formula & space group & case & method & remark & result \\
\hline
Ga2BPAs2 & Imm2 & +2% biaxial strain in the (001) plane & vdW-DF-cx & doubtful: the gap is so narrow that the bands may be inverted & electron effective mass 0.30 m0 \\
CdSiAs$_{2}$ & No. 31 & - & r²SCAN & - & electronic density of states near the Fermi level (within about 0.4 eV) 0.108 states/eV per atom \\